Calculated properties

formula; space group; system; theory; remark; result
NaCdSb; #62; -; r²SCAN+rVV10 and r²SCAN; -; hole polaron effective mass 0.38 m0
cotunnite-type SrH2; Pnma; -; r2SCAN; -; effective mass of the electron polaron 0.98 m0
BaAuF; #63; -; r²SCAN+rVV10; -; T_vis of a 10 nm film 60 %
Zr₃Fe₈Al; #156; -; r²SCAN + SOC; -; "Al orbital moment for magnetization along the c axis -0.003 μB; orbital magnetic moment of aluminum with spins along the a axis -0.003 μB"
FrRbTe₅; #8; -; r²SCAN+rVV10 shifted to the HSE06 gap; -; α_dir(589 nm) 26 per μm
Sr₂Pt₄AuAs₃; #115; -; r2SCAN; -; "electric field gradient asymmetry η at the strontium nucleus 0.18; V_zz at the Au nucleus 6.99 ×10²¹ V/m²; electric field gradient asymmetry η at the gold nucleus 0.00"
SrFeTeO₆; #5; -; r²SCAN + SOC; -; "magnetocrystalline anisotropy K 1.26 MJ/m³; E_MAE 0.97 meV per magnetic atom; magnetocrystalline anisotropy field μ₀H_A 8.4 T; magnetic hardness parameter √(K/(μ₀M_s²)) 3.33; theoretical (BH)_max 28 kJ/m³"
Ti4PtZn3; Pmma; -; r2SCAN; -; "V_zz at the Pt nucleus -13.4 ×10²¹ V/m²; electric field gradient asymmetry η at the platinum nucleus 0.57"
Ca₂Pd₄AuSb₃; #115; -; r2SCAN; -; "Au quadrupolar coupling magnitude 108 MHz; highest-frequency Au NQR line 54.1 MHz"
FeO3; C2/m; -; r²SCAN+U+rVV10; -; magnetic moment 0.00 Bohr magnetons per atom
LaCo4Ge4; I4/m; -; r²SCAN + SOC; -; "magnetocrystalline anisotropy K 0.24 MJ/m³; E_MAE 0.053 meV per magnetic atom"
potassium manganate(V); #121; -; r²SCAN + SOC; -; "magnetocrystalline anisotropy K 0.0007 MJ/m³; E_MAE 0.0006 meV per magnetic atom"
norsethite barium magnesium carbonate; #167; lanthanum substituting for barium (La_Ba); r²SCAN with HSE06 band edges; further charges may be stable; "no-phonon line energy for hole trapping by the defect in charge state -1 4.68 eV; Franck–Condon shift for hole capture at charge -1 3.01 eV; average phonon energy for hole capture in charge state -1 69 meV; classical energy barrier for hole capture by multiphonon emission at charge -1 0.23 eV; luminescence band maximum for radiative capture of a hole by the defect with charge -1 1.67 eV; luminescence band width at room temperature for capture of a hole by the defect with charge -1 1.15 eV"
Sc₂IrAgGa₄; #38; -; r2SCAN; -; "V_zz at the Ir nucleus 12.0 ×10²¹ V/m²; electric field gradient asymmetry η at the iridium nucleus 0.09; Ir quadrupolar coupling magnitude 237 MHz; highest-frequency Ir NQR line 119 MHz"
MnPt₆Sn; #123; -; r²SCAN + SOC; -; "Mn orbital moment for magnetization along the c axis 0.028 μB; Sn orbital moment for magnetization along the c axis -0.003 μB; orbital magnetic moment of manganese with spins along the a axis 0.029 μB; orbital magnetic moment of tin with spins along the a axis -0.002 μB"
monoclinic zirconium(IV) oxide; #14; calcium substituting for zirconium next to nitrogen substituting for oxygen (Ca_Zr–N_O); HSE06; Ca_Zr–N_O(+5) may not be converged; "metastable (4+/5+) charge transition level above the VBM 0.69 eV; metastable (4+/5+) charge transition level below the CBM 4.60 eV"
Tb₂OsB₆; #55; -; r2SCAN; -; "V_zz at the Os nucleus -5.53 ×10²¹ V/m²; electric field gradient asymmetry η at the osmium nucleus 0.98; Os quadrupolar coupling magnitude 115 MHz; highest-frequency Os NQR line 66.1 MHz"
Li₂Ga₂GeS₆; #43; -; r2SCAN; -; "r.m.s. amplitude of vibration of lithium parallel to the a axis at 298 K 0.202 Å; rms displacement of Li along the b axis at 298 K 0.226 Å; root-mean-square displacement of lithium along the c axis at 298 K 0.195 Å; r.m.s. amplitude of vibration of gallium parallel to the a axis at 298 K 0.100 Å; rms displacement of Ga along the b axis at 298 K 0.113 Å; root-mean-square displacement of gallium along the c axis at 298 K 0.118 Å"
SrHg₂F₈; #97; -; r2SCAN; -; "Sr root mean square displacement (1D RMSD) at 298 K 0.123 Å; Hg root mean square displacement (1D RMSD) at 298 K 0.126 Å; F root mean square displacement (1D RMSD) at 298 K 0.172 Å"
ordered CdTe₀.₂S₀.₈; #160; -; r²SCAN + SOC; The undoped crystal's own electrons and holes change the coefficient by 10 μV/K or more up to 10¹⁹ per cm³ at 300 K, up to 10¹⁹ at 600 K and up to 10²⁰ at 900 K, and the second set's often at heavier doping and lower temperature too. Those values, of which some even have their sign reversed, hang on the gap, and on giving electrons and holes the same relaxation time. r2SCAN can close a real gap. HSE06 gives these bands a gap of 0.31 eV; intrinsic Seebeck coefficient along the a axis at 600 K -5 μV/K
VPd₆Ga; #123; -; r²SCAN + SOC; -; "V orbital moment for magnetization along the c axis 0.012 μB; orbital magnetic moment of vanadium with spins along the a axis 0.012 μB"
InAlS₃; #36; -; r²SCAN+rVV10; -; "In root mean square displacement (1D RMSD) at 0 K 0.042 Å; Al root mean square displacement (1D RMSD) at 0 K 0.056 Å; S root mean square displacement (1D RMSD) at 0 K 0.051 Å"
pentatungsten trisilicide; #140; dilute carbon substituting for silicon (C_Si); r2SCAN; -; solution enthalpy at the solid solubility limit 2.65 eV
cubic YPt₃(100)/cubic LaSb(100); -; -; r²SCAN+rVV10; the work of separation and contact potential missed their lab checks; contact potential V_c 1.26 eV